First-principles data

Crystal  Symmetry  Theory  Remark  Result  expt.
F6FeLi2  P42/mnm  DFT (r2SCAN)  -  largest atomic magnetic moment 3.16 μ_B; magnetization 0.00 T; magnetic energy difference ΔE = E_other − EFM (lowest-energy other order) -3 meV per magnetic atom  -
Cd4CuSe5  I-4m2  DFT (r2SCAN)  the magnetic order is undecided  largest atomic magnetic moment 0.32 μ_B; magnetization 0.00 T; abs(P(EF)) 0.00 %; magnetic energy difference ΔE = E_other − EFM (lowest-energy other order) -1 meV per magnetic atom  -
B11 AgTi  -  DFT (r2SCAN)  the magnetic order is undecided  largest atomic magnetic moment 0.31 μ_B; magnetization 0.00 T; abs(P(EF)) 0.00 %; magnetic energy difference ΔE = E_other − EFM (lowest-energy other order) -1 meV per magnetic atom  -
CoLi3Ni4O8  C2/m  DFT (r2SCAN)  the magnetic order is undecided  largest atomic magnetic moment 1.59 μ_B; magnetization 0.17 T; abs(P(EF)) 100 %; magnetic energy difference ΔE = E_other − EFM (lowest-energy other order) -63 meV per magnetic atom  -
CoOs  Pmma  DFT (r2SCAN)  -  largest atomic magnetic moment 1.40 μ_B; magnetization 0.00 T; abs(P(EF)) 0.00 %; magnetic energy difference ΔE = E_other − EFM (lowest-energy other order) -7 meV per magnetic atom  -
orthorhombic CoLa2O4  -  DFT (r2SCAN)  -  largest atomic magnetic moment 2.38 μ_B; magnetization 0.00 T; magnetic energy difference ΔE = E_other − EFM (lowest-energy other order) -101 meV per magnetic atom  ordered moment 2.9 μB (for Co)
CsTiVF6  Imma  r²SCANh  -  largest atomic magnetic moment 2.24 μ_B; magnetization 0.32 T; magnetic energy difference ΔE = E_other − EFM (lowest-energy other order) 3 meV per magnetic atom  -
Pd3Ta  Pm-3m  DFT (r2SCAN)  the magnetic order is undecided  largest atomic magnetic moment 0.49 μ_B; magnetization 0.17 T; abs(P(EF)) 71 %; magnetic energy difference ΔE = E_other − EFM (lowest-energy other order) 5 meV per magnetic atom  -
Eu2NaS3  Immm  DFT (r2SCAN)  -  largest atomic magnetic moment 6.49 μ_B; magnetization 1.04 T; abs(P(EF)) 100 %; magnetic energy difference ΔE = E_other − EFM (lowest-energy other order) 8 meV per magnetic atom  -
O8Pt4Rb  R-3m  hybrid DFT (HSE06)  the magnetic order is undecided  largest atomic magnetic moment 0.18 μ_B; magnetization 0.05 T; magnetic energy difference ΔE = E_other − EFM (lowest-energy other order) 0.0 meV per magnetic atom  -
DyTcFe  Imma  DFT (r2SCAN)  4f moments left out  largest atomic magnetic moment 2.80 μ_B; magnetization 0.00 T; abs(P(EF)) 0.00 %; magnetic energy difference ΔE = E_other − EFM (lowest-energy other order) -4 meV per magnetic atom  -
LiNbNiO4  P4322  r²SCAN+U  the magnetic order is undecided  largest atomic magnetic moment 1.70 μ_B; magnetization 0.31 T; magnetic energy difference ΔE = E_other − EFM (lowest-energy other order) 0.0 meV per magnetic atom  -
MnFe2Ge2  Pmma  DFT (r2SCAN)  -  largest atomic magnetic moment 3.51 μ_B; magnetization 0.00 T; abs(P(EF)) 0.00 %; magnetic energy difference ΔE = E_other − EFM (lowest-energy other order) -28 meV per magnetic atom  -
OPdTi2Zr  I4/mcm  DFT (r2SCAN)  -  largest atomic magnetic moment 0.29 μ_B; magnetization 0.00 T; abs(P(EF)) 0.00 %; magnetic energy difference ΔE = E_other − EFM (lowest-energy other order) -16 meV per magnetic atom  -
Ti3PO2  P-3m1  DFT (r2SCAN)  -  largest atomic magnetic moment 0.82 μ_B; magnetization 0.00 T; abs(P(EF)) 0.00 %; magnetic energy difference ΔE = E_other − EFM (lowest-energy other order) -22 meV per magnetic atom  -
Se8SnTi4  R-3m  r²SCAN+rVV10  the magnetic order is undecided  largest atomic magnetic moment 0.53 μ_B; magnetization 0.07 T; abs(P(EF)) 75 %; magnetic energy difference ΔE = E_other − EFM (lowest-energy other order) 2 meV per magnetic atom  -